Calculated properties

1. tetragonal Pt₂IrSi₃ (P4/mmm): LDA volume 13.7 Å³ per atom
2. tetragonal In₂CdF₄ (I4/mmm): vdW-DF-cx volume 17.0 Å³ per atom
3. orthorhombic Cs₃Ta₂NbO₉ (Cmmm): r2SCANh volume 13.8 Å³ per atom
4. Pb2SnSe2Te (P-3m1), +1.5% biaxial strain in the (10-10) plane: rev-vdW-DF2 volume 32.1 Å³ per atom